Simulation summary

crystal, space group, case, theory, remark, γ_surf [J/m^2]
NbGdO4, C2/c, "(110) surface, film thickness 9.6 Å", DFT-r2SCAN, -, 1.2
CaCo2Sb2, I4/mmm, "(101) surface, 11.8 Å film", MACE-MPA-0 (machine-learned potential), -, 0.8
CdPo, F-43m, "(110) surface, film thickness 14.2 Å", DFT-r2SCAN, -, 0.2
inverse perovskite Ba3GeO, Pnma, "(100) surface, film thickness 7.5 Å", MACE-MPA-0 (machine-learned potential), -, 0.3
KCN, Cc, "(010) surface, 4.4 Å film", DFT (LDA), doubtful: it includes the strain energy of another functional's geometry, 0.2
Sc3TiIr4, P4/mmm, "(110) surface, 8.7 Å film", HISS, doubtful: it includes the strain energy of another functional's geometry, 2.3
ZrNi2In5, I4/mmm, "(100) surface, 4.3 Å film", DFT (LDA), doubtful: it includes the strain energy of another functional's geometry, 1.4
AlPd2Sr2, Fdd2, "(100) surface, film thickness 5.1 Å", PET-OMAD-S (machine-learned potential), -, 0.9